First-principles data

Task: estimate the HSE06-D3(BJ)//r²SCAN+rVV10 with a ωB97M-V cluster correction result for the reaction Ga-O-H* + SiMe3(NMe2) → Ga-O-SiMe3* + HNMe2 (next cycle's ligand exchange; following O-H* + GaMe3 → O-GaMe2* + CH4 and then O-GaMe2* + H2O → O-GaMe(OH)* + CH4 and then O-GaMe(OH)* + H2O → O-Ga(OH)2* + CH4; the grafted Ga is bonded to one O and one OH of the surface) on α-cristobalite SiO$_2$(101) surface with 4.9 single silanol groups/nm² (lateral cell size 1.63 nm²) (remark: not checked against measurements; includes a rearrangement of the surface; the starting surface has a lower form).
Answer: reactant adsorption energy (negative if bound) -1.47 eV

Task: estimate the r²SCAN on r²SCAN+rVV10 geometries result for the reaction Si-O + H2 → Si-H + H-O of one molecule with one Si-O bond in a-La$_2$Si$_2$O$_7$ (scission of one typical 1.61 Å bond, first shell of attacked Si: 4 O, of departing O: 1 Si + 2 La, O-centered angles involving this bond 100° and 143°) (remark: barely checked against measurements; a learned potential made the glass; probably about 0.2 eV too low, to judge by coupled cluster on molecules; the search is unsure in glasses with a metal; includes the molecule's move from another atom, where it may react more easily; the attacked bond doesn't fully break).
Answer: transition-state energy above the molecule's lowest state beside the bond 1.74 eV

Q: What does PBEsol give for a vacancy of S next to interstitial H in 2H-WS2 (P63/mmc) (2H polytype, at the measured lattice, charge -1, C3v symmetry, local vibrational mode: the 2nd highest of 2, 2-fold degenerate) (remark: the ground state's spin is unsure)?
A: The ν$_{harm}$ is 560 cm-1.

Task: estimate the r²SCAN on HSE06 geometries result for the Cl-Sc pair ($\mathrm{Cl_{O}}$–$\mathrm{Sc_{Zr}}$) in monoclinic zirconia (charge -1, spin 1/2, on the O site with 3 Zr at a mean 2.09 Å, about C1 symmetry, nucleus: Zr with 7 O at 2.05 to 2.30 Å, 5.6 Å from the atom with the most spin) (remark: hardly checked against measurements for such a metal; much of the isotropic part may be the PAW potential's error; the isotropic part is numerically unsure by about 3 MHz; the orbital term is left out, and may be large; the isotropic part lacks core polarization; in a test radical the isotropic part was over 25% off the all-electron value).
Answer: ⁹¹Zr Fermi contact term A$_{iso}$ -4.88 MHz

Q: What does HISS give for interstitial F near the interface of amorphous HfO2 on amorphous InGaZn4O7 (4.6 Å into the amorphous HfO2 from interface 1, bonded to 2 Hf at charge +1, bonded to 3 Hf at charge -1) (remark: one site in one model; shallow levels aren't counted; includes a wider rearrangement of the stack; its depth differs with its charge)?
A: The thermodynamically stable charge state with E$_F$ at the valence band maximum of amorphous InGaZn$_4$O$_7$ is 1 e and the stable charge q with the Fermi energy at the amorphous InGaZn$_4$O$_7$ conduction-band edge is -1 e.

Task: estimate the DD-r²SCAN result for the Lu-Lu pair ($\mathrm{Lu_{Hf}}$–$\mathrm{Lu_{Hf}}$) in monoclinic hafnium oxide (#14) (total spin moment of 1 μB in the -1 charge state and 0 μB in the -2 charge state, with a metastable structure in the -2 charge state) (remark: one charge is never the lowest (negative U); the pair isn't bound at some charges; such values missed their lab check).
Answer: energy of the effective phonon mode at charge -1, 1D configuration coordinate for the -1/-2 transition 26 meV, E$_{rel}$ (q = -2, from the q = -1 geometry) 1.35 eV, Huang-Rhys parameter for charge state -2, from the relaxed geometry of charge state -1 42, energy of the effective phonon mode at charge -2, 1D configuration coordinate for the -1/-2 transition 28 meV and emission linewidth at 0 K for electron capture by the -1 charge state 0.53 eV

Task: estimate the PBEsol result for h-BN-like bulk ZnO (layers kept flat) with 4.17% of the cations replaced by Li and 2.08% of the O atoms removed for charge compensation (zero pressure, one Zn$_{46}$Li$_2$O$_{47}$ SQS) (remark: not checked against measurements).
Answer: relative energy with respect to the wurtzite phase 101.8 meV per formula unit

Task: estimate the harmonic transition-state theory on RPBE//rev-vdW-DF2 result for the fragmentation of Si(CH$_3$)$_3$(OC(CH$_3$)(CHC(CH$_3$)(O))) adsorbed on Cu(111) into the surface species Si(CH$_3$)$_3$ and 2,4-pentanedionate (acac: acetylacetonate) (remark: the reactant is unbound in this method, so this means little).
Answer: log10 k$_{fwd}$ (s⁻¹) at 200 °C -9.9, log10 k$_{fwd}$ (s⁻¹) at 300 °C -6.0 and log10 k$_{fwd}$ (s⁻¹) at 400 °C -3.2

Task: estimate the r2SCAN result for a B substitutional on Ga ($\mathrm{B_{Ga}}$) in α-gallium nitride (charge +1, C3v symmetry, atom: the defect's B, with 3 N as neighbours).
Answer: largest wavenumber from the one-atom partial Hessian (rest of the lattice frozen) 796 cm-1, Einstein wavenumber along the intermediate principal axis (all other atoms fixed) 784 cm-1 and Einstein wavenumber along the softest principal axis (all other atoms fixed) 597 cm-1

Q: What does LAK on r²SCAN geometries give for a Zn atom (bonded to 4 O; 3.04 Å from the defect) at an O vacancy holding two H (charge 0; as two H on metals; the missing O was bonded to 1 In and 3 Zn; nearest metals Zn at 1.8 Å, In at 1.8 Å, Zn at 2.2 Å, Zn at 2.7 Å and In at 3.2 Å) in a-In-Zn-O (cation ratio In:Zn = 1:2) (remark: such values missed their lab check; a learned potential made the glass)?
A: The ⁶⁷Zn quadrupole coupling C_Q (eQV_zz/h) is 23.8 MHz.

Task: estimate the LDA result for (Al, Mo):HfO$_2$, antipolar orthorhombic Pbca, Al/(all cations) = 12.5%, Mo/(all cations) = 6.25% (zero pressure, one Hf$_{26}$Al$_4$Mo$_2$O$_{64}$ SQS) (remark: not checked against measurements).
Answer: minimum pseudocubic lattice parameter 4.903 Å, b$_{pc}$ (a$_{pc}$ ≤ b$_{pc}$ ≤ c$_{pc}$) 4.958 Å and max(a$_{pc}$, b$_{pc}$, c$_{pc}$) 5.128 Å

Task: estimate the rev-vdW-DF2 result for CH$_3$F/Rh(100) (remark: this method missed its lab check).
Answer: adsorption energy E$_{ads}$ (negative = bound) -0.24 eV and formation energy referenced to gas-phase CH$_4$, HF and H$_2$ 0.87 eV